First-principles data

| compound | space group | system | functional | remark | result |
|---|---|---|---|---|---|
| amorphous In-Ga-O with In:Ga = 1:5 | - | O atom (bonded to 1 In and 2 Ga at 1.89 to 2.10 Å), pristine structure from quench run 4 | r2SCAN with semicore states | such values missed their lab check; a learned potential made the glass | oxygen-17 quadrupolar coupling C_Q 6.13 MHz |
| wurtzite ZnO | P63mc | Sn on Zn's site next to interstitial H, net spin 1 μB at charge +2 and 0 μB at charge +1 | r2SCAN + one-dimensional multiphonon theory with HSE06 coupling | one charge is never the lowest (negative U); the pair isn't bound at some charges; from an extrapolated curve; near or past the s-wave limit, so it only shows fast capture; such values missed their lab check badly, and real capture can be far faster | direct MPE electron capture cross section at 300 K (initial charge +2) 3.8e-13 cm² |
| transition state in the aqueous cleavage of the Ti-N bond of TiF3-NH2 (a cluster model of the oxidised surface of a nitride of Ti) by OH⁻ | - | 3 further explicit waters, etchant at 1 mol/L, hydrolysis; at this point: Ti-N breaks | B3LYP-D4/C-PCM | - | length of the Ti–N bond to the leaving group 2.937 Å; magnitude of the imaginary vibrational frequency 152 1/cm |
| 2×2 adatom structure of clean Ge(111) | - | reaction AsH2C(CH3)3(g) → AsHC(CH3)3* + H* (dissociative adsorption; AsHC(CH3)3 goes to the Ge rest atom and H to the Ge adatom) at an adatom and the nearest rest atom (bare Ge and bare Ge), A = 1.66 nm² per surface cell | HSE06-D3(BJ)//r2SCAN+rVV10 | r2SCAN+rVV10 missed its lab check on barriers | Ea from the adsorbed state 0.23 eV; apparent barrier referenced to separated reactants -0.61 eV; backward reaction barrier 0.91 eV; energetic span δE, max(Ej − Ei) with state j after state i 0.23 eV |
| O vacancy with added NH near the interface of amorphous Al2O3 on ZnO(11-20) | - | within non-crystalline Al2O3, 0.5 Å from interface no. 1 | HSE | one site in one model; a metastable level; the glass itself may hold the carrier; the passivant doesn't stay bonded at the defect; this method missed its lab check | defect transition level (+1/0) above EV of ZnO 0.92 eV |
| amorphous In-Zn oxide (In:Zn = 1:3) | - | O atom (bonded to 4 Zn; 3.66 Å from the defect) at an O vacancy holding two H (charge +2; as one H on metal and a hydroxyl; the missing O was bonded to 1 In and 3 Zn; nearest metals In at 1.9 Å, Zn at 2.2 Å, Zn at 2.2 Å, Zn at 2.3 Å and In at 3.3 Å) | r²SCAN | not checked against measurements; a learned potential made the glass; without the cell's charged background, about 0.2 eV higher per unit of positive charge; with the core hole its sign may differ | initial-state ΔBE(O 1s) vs. the O mean in the defect-free film 0.12 eV; initial-state O 1s core-level binding energy shift relative to the same atom in the defect-free structure 0.09 eV |
| Ag interstitial near the amorphous HfO2/amorphous InGaZn4O7 interface | - | depth 3.7 Å in amorphous InGaZn4O7 measured from interface 2, bonds to 4 O in the +5 charge state and to 3 O and 3 Zn in the +1 state | HSE | one site in one model; a metastable level; the glass itself may hold the carrier; includes a wider rearrangement of the stack; involves a charge at which the stack's own anions bond to each other; the defect moves or rebonds away from this site; its depth differs with its charge; includes rebonding | ΔQ = (Σ mi ΔR_i²)^½ between charge states +3 and +2 23.8 amu^½ Å |
| amorphous Ga-Zn-O with Ga:Zn = 1:1 | - | Zn atom (bonded to 4 O; 2.43 Å from the defect) at interstitial H (charge +1; as a hydroxyl; nearest metals Zn at 2.4 Å, Ga at 2.4 Å, Zn at 2.4 Å, Ga at 2.6 Å and Zn at 3.0 Å) | r²SCAN | not checked against measurements; a learned potential made the glass; without the cell's charged background, about 0.2 eV higher per unit of positive charge; with the core hole its sign may differ | initial-state ΔBE(Zn 1s) vs. the Zn mean in the defect-free film -0.06 eV; initial-state Zn 1s core-level binding energy shift relative to the same atom in the defect-free structure 0.29 eV |
| amorphous In-Ga-Zn oxide (In:Ga:Zn = 1:1:2) | - | O atom (of a hydroxyl; neighbours In at 2.18 Å (which has 6 O), In at 2.19 Å (6 O); H at 0.970 Å; 0.97 Å from the defect) at interstitial H (charge +1; as a hydroxyl; nearest metals In at 2.7 Å, In at 2.8 Å, Zn at 2.9 Å, Zn at 2.9 Å and Ga at 3.1 Å) | LAK ΔSCF on r2SCAN geometries | a learned potential made the glass; without the cell's charged background, about 0.2 eV higher per unit of positive charge | O 1s core-level binding energy shift relative to the O average in the defect-free film 1.14 eV |
| gaseous Zr(C5H5)2(CH6B)Cl (CH6B has SMILES [BH3-]C) | - | corresponding to the crystal of space group P21/c with a primitive cell of 8 formula units | rev-vdW-DF2 | - | dipole moment magnitude 4.63 D; average Zr–Cl bond length 2.461 Å; average Zr–C bond length 2.527 Å; average Zr–B bond length 2.553 Å |
| α-cristobalite SiO2(101) surface with 4.9 single silanol groups per nm² | - | C atom (in C4H12NOSi; bonded to 3 H and C; one of 3 alike) of the adsorbed product of the step O-SiH2(NHtBu)* + OH → O-SiH(NHtBu)(OH)* + H (earlier: SiH2(NHtBu)2 binds at O-H and loses NHtBu as tBuNH2), adsorbed at an areal density of 0.61/nm² | HSE06 ΔSCF on r2SCAN+rVV10 geometries | not checked against measurements; the product may have lower forms | core-level C 1s binding-energy shift (relative to C bonded to 3 H and C in gaseous SiH2(NHtBu)2) 0.13 eV |
| Si(100)-(2×1), with one OH and one H on each dimer, and every OH on the same side of the row | - | band of the Mo-O stretch of O bonded to Mo and Si (mixed with the Si-O stretch of O bonded to Mo and Si; one mode per cell) at the reacting site after the step O-H* + MoO2Cl2 → O-MoO2Cl* + HCl, 1.2 nm² cell | GGA-PBEsol | the product may have lower forms | harmonic vibrational frequency 538 1/cm |
| gas-phase proton-transfer reaction BBr2OH + H2O → BBr(OH)2 + HBr | - | - | ωB97M-V//ωB97X-D3(BJ) | - | Eckart tunnelling factor κ at 100 °C for the highest TS 1.4; Eckart tunnelling factor κ at 200 °C for the highest TS 1.2; Eckart tunnelling factor κ at 300 °C for the highest TS 1.1; Eckart tunnelling factor κ at 400 °C for the highest TS 1.1 |
| the reaction Hf(cyclo[CCHCHCHCH])(Cp)* → Hf(cyclo[CCHCHCHCH])* + (Cp)* on Hf/N-terminated HfN(100) | - | - | rev-vdW-DF2 | this method puts whole depositions too far uphill | ΔE_rxn (species adsorbed separately) 0.78 eV |
| β-gallium oxide | - | Ge-for-Ga substitution neighboring a N-for-O substitution, charge +1, spin 1/2, on the Ga site with 4 O at a mean 1.84 Å and the O site with 3 Ga at a mean 1.87 Å, about C1 symmetry, nucleus: N with 1 Ge at 1.83 Å and 2 Ga at 1.91 to 2.01 Å, part of the defect and with the most spin | HSE | - | principal component of A(¹⁴N) with the smallest absolute value -6.73 MHz; nitrogen-14 hyperfine interaction tensor eigenvalue with the middle absolute value -6.87 MHz; ¹⁴N HFC tensor principal value of greatest magnitude 117 MHz; core spin-polarisation contribution to the ¹⁴N Fermi contact term -41.8 MHz |
| MgF2(110) | - | ligand transfer F* + In(CH3)3 → CH3* + InF(CH3)2, which hands CH3 to a top Mg atom (originally bonded to 5 F), 1.58 nm² cell | r2SCAN+rVV10 | this method missed its lab check on barriers; no saddle was found; the ligand ends on another atom | Ea from the adsorbed state 2.96 eV |
| Me-amd overlayer on the mixed Al/Ru-terminated (110) face of RuAl | - | 1.77 nm² cell, Me-amd: N,N'-dimethylacetamidinate | rev-vdW-DF2 | - | φ (coverage 2.3 nm⁻²) 3.07 eV; average Bader charge per adsorbate at a coverage of 2.3 nm⁻² -0.46 e; φ (coverage 2.8 nm⁻²) 2.93 eV; average Bader charge per adsorbate at a coverage of 2.8 nm⁻² -0.63 e; φ (coverage 3.4 nm⁻²) 2.54 eV; average Bader charge per adsorbate at a coverage of 3.4 nm⁻² -0.65 e |
| the reaction NH3* → NH2* + H* on Al/Ni-terminated NiAl(110) precovered with 6.4 NH per nm² | - | 0.94 nm² cell | harmonic transition-state theory on optB88-vdW//rev-vdW-DF2 | the same calculation in rev-vdW-DF2 missed its lab check on clean surfaces' barriers; the surface itself rearranges | log10(kf/s⁻¹) at 200 °C 4.2; log10(kf/s⁻¹) at 300 °C 5.7; log10(kf/s⁻¹) at 400 °C 6.8 |
| CH2OH adsorbate on Ir(211) with an existing adlayer of 1.6 C5H4Me per nm² | - | in-plane cell area 1.82 nm² | r2SCAN+rVV10//rev-vdW-DF2 | the same calculation in rev-vdW-DF2 missed its lab check on clean surfaces | energy of formation from CH4(g), H2O(g) and H2(g) 0.38 eV |
| fluorinated m-HfO2(-111) slab with F coverage of 18.3 nm⁻² | - | recoil ejection of HfF5 from the surface, outward normal recoil on the HfF5 moiety as a whole, bridging ligands shared with neighbours included, surface coordination 3 Hf-O/7 F-Hf, Hf 1.78 Å down from the highest atom, 1.31 nm² surface cell, 0 K | r²SCAN | on a coarse k-mesh that may miss the band edges | calculated Eg (slab, before recoil) 5.45 eV |
| F⁻ attack with NH4⁺ on the Ge-Ge bond of Ge(OH)3-GeH3 in aqueous solution (germanium cluster model) | - | 3 extra explicit H2O, [preassociated etchant] = 1 M, associative mechanism | ωB97M-V/C-PCM//B3LYP-D4 | this method missed its lab check; ωB97M-V's barriers for Ge and SiGe are far above those from measured etch rates | Δ‡G at 25 °C (greatest increase from the reactants or any preceding local minimum) 122.1 kJ mol⁻¹; log10(k_Eyring/s⁻¹) per bond at 25 °C with 1 mol/L pre-associated etchant -8.6 |
| (0001) surface of β-Si3N4 bearing 6.0 NH2 and 6.0 NH per square nanometer | - | band of the N-H stretch of weakly hydrogen-bonded NH bonded to two Si (2 modes per cell) at the reacting site before the step N-H* + B2H6 → N-B2H5* + H2, in-plane cell area of 1.5 nm² | r2SCAN+rVV10 | such values missed their lab check in r2SCAN+rVV10; rough for a hydrogen-bonded group | Morse-estimated fundamental ν01 3222 1/cm |
| Ru(hfac)2(CO)2 adsorbed on Ru(0001) precovered with 15.7 Zn per nm² | - | 1.59 nm² cell, hfac: hexafluoroacetylacetonate | rev-vdW-DF2 | - | longest Ru-C bond length in the adsorbate 1.88 Å; longest C-O bond length in the adsorbate 1.27 Å; longest Ru-O bond length in the adsorbate 2.08 Å; longest C-C bond length in the adsorbate 1.54 Å; intramolecular C–F bond length of the adsorbed species 1.35 Å |
| gaseous Ga(O2CH)3 | - | name: tris(formato)gallium | binary-encounter-Bethe (BEB) theory on G0W0 levels//ωB97X-D3(BJ) | not checked against measurements | electron energy E_max at peak ionization cross section 97 eV |